r2SCAN on HSE06 geometries gives a vacant Ga site paired with a S-for-N substitution (Va_Ga–S_N) in gallium nitride (GaN) (spin-3/2 defect with charge +1 in a roughly C_3v configuration) (remark: the ground state is unsure) a total gallium spin population of -0.02 electrons, a total nitrogen spin population of 2.90 electrons and a total sulfur spin population of 0.12 electrons.